DFT results

At the a hydrogen-like model (on r²SCAN's band mass) level, interstitial H (H$_{i}$) in CoSbS (cobalt antimony sulfide) (P2$_{1}$3, no. 198) (remark: a hydrogen-like estimate) shows a defect's donor level, below the conduction-band bottom of 0.06 eV and a defect's deepest level, from the nearer band edge of 0.06 eV. According to r²SCAN+U, Sr$_{3}$PbV$_{12}$O$_{32}$ (C2/m, no. 12) (remark: the magnetic order is undecided) has a largest atomic moment of 0.77 μB, a magnetisation of 0.07 T and a lead of parallel spins over the best other order of 0.0 meV per magnetic atom. At the r²SCAN level, Mg$_{2}$Ag$_{5}$Al (P4/mmm, no. 123) shows a volume of 17.2 Å³/atom. At the r²SCAN level, Na$_{2}$PdO$_{2}$ (Immm, no. 71) shows a bulk modulus of 76 GPa. At the a calculation of effective masses (r²SCAN on HSE06's structure, without spin-orbit coupling) level, AlTaO3 (C2/m) shows a distance from the electrons' edge to the other spin's of 0.00 eV, an electrons' distance to the next band at their edge of 0.62 eV, a holes' least distance to the next band, among the states near their edge of 1.10 eV, a hole mass in the lightest direction of 0.60 mₑ, a hole mass in the heaviest direction of 16.89 mₑ and a distance from the holes' edge to the other spin's of 0.00 eV. According to r²SCAN+rVV10, GaTeCl (Pnnm, no. 58) has a density of 4.49 g/cm³, an energy above competing phases of -52 meV/atom and a cohesive energy of 3.16 eV/atom. Experiment gives GaTeCl (phase not stated) a density of 4.17 g/cm³. At the r²SCAN level, the (100) face of Sc$_{2}$Nb$_{3}$Ge$_{3}$ (Amm2, no. 38) shows a surface energy of 1.83 J/m2. According to r²SCAN, MgSc$_{2}$Te$_{4}$ (Fd-3m, no. 227) has a magnetic moment of 0.00 μB/atom. At the r²SCAN+U+rVV10 level, Ni$_{7}$CrO$_{16}$ (P-3m1, no. 164) shows a volume of 9.7 Å³/atom. At the r²SCAN level, the (10-10) face of Y$_{2}$Ge (P-62m, no. 189) shows a work function of 3.02 eV. At the r²SCAN level, Hf$_{2}$BeB$_{3}$ (Pmm2, no. 25) shows an elongation of the equilibrium shape of 1.04, a flatness of the equilibrium shape of 1.003, a mean surface energy of the equilibrium shape of 3.10 J/m², a formation energy of a 5 nm particle of -0.616 eV per atom and a sphericity of the equilibrium shape of 0.94. According to r²SCAN, beta-magnesium sulfate has a density of 2.93 g/cm³, an energy above competing phases of 5 meV/atom and a cohesive energy of 4.79 eV/atom. Measurements on MgSO4 (orthorhombic) find a density of 2.908 g/cm³ (calculated from X-ray cell). Measurements on MgSO4 (phase not stated) find a cohesive energy of 4.668 eV per atom (from formation enthalpy). At the r²SCAN level, the (221) face of Ta$_{3}$Sn (Pm-3n, no. 223) shows a surface energy of 2.17 J/m2. At the r²SCAN+rVV10 level, the (0001) surface of Mg4NiRh (P6222) (no spin) shows a surface energy of 1.34 J/m2. According to r²SCAN, Pd$_{2}$SnSb (P-6m2, no. 187) has a magnetic moment of 0.00 μB/atom. At the r²SCAN level, Sr$_{2}$Pt$_{4}$As$_{2}$P (I-4m2, no. 119) shows a volume of 19.9 Å³/atom. According to r²SCAN+rVV10, Fe$_{5}$Ni$_{7}$ (P4/mmm, no. 123) has a shear modulus of 98 GPa and a Young's modulus of 255 GPa. At the r²SCAN+rVV10 level, the (0001) face of SrMg$_{6}$Al$_{2}$ (R-3m, no. 166) shows a surface energy of 0.80 J/m2. According to r²SCAN, the (101) face of Ba$_{2}$CuScO$_{4}$ (P4/mmm, no. 123) has an ionization potential of 3.12 eV. According to r²SCAN, the (100) face of Hf$_{3}$GeO$_{8}$ (I-42m, no. 121) has a surface energy of 1.68 J/m2. At the HSE level, rutile GeO2 (P42/mnm) shows a magnetic moment of 0.00 μB/atom. According to revTPSS, Heusler MgNi$_{2}$In has a formation energy of -0.18 eV/atom. At the r²SCAN level, Sr2YFe3O8 (P4/mmm) shows a density of 5.37 g/cm³, an energy above competing phases of -12 meV/atom and a cohesive energy of 5.73 eV/atom. At the the study of doping limits (r²SCAN, against HSE06's band edges) level, Rb$_{2}$MgH$_{4}$ (Pnma, no. 62) shows a n-type doping limit below the conduction-band bottom of 0.62 eV. According to r²SCAN, BaC$_{4}$O$_{4}$ (barium squarate) (I4/mcm, no. 140) has a density of 3.29 g/cm³, an energy above competing phases of 320 meV/atom and a cohesive energy of 6.14 eV/atom. At the r²SCAN, against HSE06's band edges level, interstitial Na (Na$_{i}$) in Cu$_{2}$Nb$_{8}$O$_{21}$ (C2/m, no. 12) shows a defect's donor level, below the conduction-band bottom of 0.27 eV and a defect's deepest level, from the nearer band edge of 0.27 eV. According to HSE, (NO$_{2}$)$_{8}$Sb$_{7}$(AsF$_{6}$)F$_{42}$ (Immm, no. 71) has a calculated band gap with spin-orbit coupling of 5.60 eV. According to r²SCAN, AgSe$_{2}$ (Pa-3, no. 205) has a bulk modulus of 57 GPa. According to r²SCAN, BeGa2S4 (I-42m) has a bulk modulus of 62 GPa. According to r²SCAN, the (11-20) face of ordered Cd$_{0.8}$Zn$_{0.2}$O (R3m, no. 160) has a surface energy of 0.80 J/m2. At the r²SCAN level, NaAu4In2 (I4/mmm) shows a shear modulus of 17 GPa and a Young's modulus of 49 GPa. At the GGA-PBEsol level, Sc$_{5}$Ge$_{4}$ (Pnma, no. 62) shows a density of 4.98 g/cm³, an energy above competing phases of -5 meV/atom and a states at Fermi level of 0.62 per eV per atom.